* LaYInGa, (110)-oriented slab, around 8 angstroms thick, outermost indium swapped out for thallium: r2SCAN electron work function 3.6 eV